Computed values

When interstitial F atom at a coherent twin interface on the (111) plane of Ru [Fm3̄m, no. 225] is calculated with RPBE on r2SCAN geometries (remark: not checked against measurements), the defect–fault interaction energy at the energetically preferred fault site, negative if attractive is 0.022 eV and the ΔE_seg (most favorable site near the fault, negative = segregation favored) is -0.037 eV.